Computed values

## Zr₂ZnN in R3̄m
HSE12s results
density of states within about 0.4 eV of the Fermi energy: 0.369 states/eV per atom

## CaMg₈Rh₄ in C2/m, Mg_Rh⁰ center, 26-atom simulation cell
MS0 results
density of states within about 0.4 eV of the Fermi energy: 0.418 states/eV per atom